DFT results

compound, space group, system, functional, remark, formation energy [eV]
intermetallic Nb2Cr, "I4/mmm, no. 139", "H_i⁰ defect, chromium-rich, 27 atoms/cell", r2SCAN+rVV10, -, -0.36
Sn2Pt2S7Te, "Cm, no. 8", "Te_Sn⁰ defect (next to 5 S and 1 Te), relative to the pure elements, supercell of 24 atoms", LDA, doubtful: it includes the strain energy of another functional's geometry, 1.59
ZnMoO4 (zinc molybdenum oxide), "C2/m, no. 12", "V_Mo⁰ defect (site 2 of 2), relative to the pure elements, supercell of 24 atoms", r²SCAN, -, 11.25
La2RhPtZn4, Amm2, "neutral La vacancy (13-fold site), 32-atom cell, from the pure elements", GGA-PBEsol, doubtful: it relaxed to a cell whose proportions differ from the given one's by over 8%, 3.08